DFT results

K2AgAs (space group Cmcm)
functional: LDA (VWN)
computed VBM–CBM gap: 0.90 eV

TiSiO4 (titanium orthosilicate) (space group P321, No. 150)
functional: MACE-MPA-0 (machine-learned potential)
mean atomic volume: 19.1 A^3/atom

ordered ScAl0.5Ga0.5O3 (space group Cm, No. 8)
functional: r²SCAN
mean atomic volume: 11.0 A^3/atom

ThCr2Si2-type As2LaNi2
functional: GGA-PBEsol
electronic density of states near the Fermi level (within about 0.2 eV): 0.414 states/eV per atom

InAlO3 (space group R3m), (11-20) surface, 9.8 Å film
functional: r²SCAN
E_vac − E_VBM: 5.98 eV

NiAl3 (space group C2/m), (010) surface, 4.2 Å film
functional: WC
remark: doubtful: it includes the strain energy of another functional's geometry
surface energy γ: 1.54 J m-2

CaIPZn (space group R3m, No. 160)
functional: LDA
computed largest gap near EF: 1.500 eV
computed ε(lowest unoccupied) − ε(highest occupied): 1.500 eV

NbWSe2Te2 (space group P-6m2), Cr substituting for W, 1 in 4
functional: rev-vdW-DF2
ΔE_sub: 0.05 eV

monoclinic lanthanum tantalate (space group P2_1/c, No. 14), neutral vacancy on the O sublattice (VO) (site 3 of 4), relative to the pure elements, supercell of 24 atoms
functional: MACE-MPA-0+D3(BJ) (machine-learned potential)
E_form: 6.82 eV

Pt2Ga3 (space group P-3m1), (0001) surface, 10.5 Å film
functional: GGA-PBE
remark: doubtful: it includes the strain energy of another functional's geometry
surface energy γ: 0.99 J m-2

GaP (space group R-3m)
functional: GGA-PBE
a: 3.882 angstrom
cell length c: 19.30 angstrom
mass per unit volume: 3.983 g/cm^3
mean nearest-neighbor separation: 2.310 angstrom
minimum nearest-neighbour distance: 2.219 angstrom
experimental value: GaP (zincblende, F-43m): density 4.14 g/cm³ (300 K)

alpha-tantalum hemicarbide (space group P-3m1, No. 164), N on the C site (NC), 1 of 9 replaced
functional: GGA-PBEsol
electronic density of states near the Fermi level (within about 0.4 eV): 0.283 states/eV per atom